Simulation summary

With r²SCAN, we obtain for FeMo12Si3 (space group Pmmm, No. 47) a largest spin magnetic moment in an atom-centered sphere of 2.89 Bohr magnetons.

Calculations on Ti3V3Ga2 (space group R32) with r²SCAN yield a largest spin magnetic moment in an atom-centered sphere of 1.38 Bohr magnetons.

Calculations on Mn2P2O7 (space group P21/c) with r2SCAN+U yield a largest spin magnetic moment in an atom-centered sphere of 4.25 Bohr magnetons and an energy change from the most favourable altermagnetic order to the most favourable competing order of -1.9 meV per magnetic atom.

Calculations on Mn3Sr4O10 (space group Cmce, No. 64) with r2SCAN+U yield a largest spin magnetic moment in an atom-centered sphere of 2.53 Bohr magnetons, an average spin splitting in the highest 1 eV of occupied states of 0.006 eV and a mean spin-splitting energy over the first 1 eV of the unoccupied bands of 0.003 eV.

Calculations on Al2RuFe (space group P4/mmm, No. 123) with r²SCAN yield a largest spin magnetic moment in an atom-centered sphere of 2.20 Bohr magnetons.

Calculations on TaTi2Sr3O9 (space group P-3m1, No. 164) with r2SCAN+U yield a largest spin magnetic moment in an atom-centered sphere of 0.27 Bohr magnetons.

Calculations on Co2Hf2Si (space group Cmmm, No. 65) with r²SCAN yield a largest spin magnetic moment in an atom-centered sphere of 0.90 Bohr magnetons.

With r2SCAN+rVV10, we obtain for Nb2FeS4 (space group P-3m1, No. 164) a largest spin magnetic moment in an atom-centered sphere of 3.14 Bohr magnetons.

With r2SCAN+U, we obtain for InVO5P (space group P-1, No. 2) a largest spin magnetic moment in an atom-centered sphere of 1.52 Bohr magnetons.

Calculations on HfMnBa2O6 (space group Fm-3m, No. 225) with r2SCAN+U yield a largest spin magnetic moment in an atom-centered sphere of 2.64 Bohr magnetons.

Calculations on Pa2Np2S7 (space group Cm) with r²SCAN yield a largest spin magnetic moment in an atom-centered sphere of 3.63 Bohr magnetons.

Calculations on MnGa2Te3S (space group P1) with r2SCAN+rVV10 yield a largest spin magnetic moment in an atom-centered sphere of 4.17 Bohr magnetons.

With r²SCAN, we obtain for MnSiN2 (space group Pna21) a largest spin magnetic moment in an atom-centered sphere of 3.87 Bohr magnetons, an average spin splitting in the highest 1 eV of occupied states of 0.024 eV, a mean spin-splitting energy over the first 1 eV of the unoccupied bands of 0.024 eV and an energy change from the most favourable altermagnetic order to the most favourable competing order of 34 meV per magnetic atom.

Calculations on Cu3Pt2Ti4 (space group P-3m1, No. 164) with r²SCAN yield a largest spin magnetic moment in an atom-centered sphere of 0.53 Bohr magnetons.

Calculations on Mg2CoPd9 (space group P4/mmm) with r²SCAN yield a largest spin magnetic moment in an atom-centered sphere of 2.38 Bohr magnetons.

With r²SCAN, we obtain for Fe2La2P2N (space group C2/m, No. 12) a largest spin magnetic moment in an atom-centered sphere of 2.34 Bohr magnetons.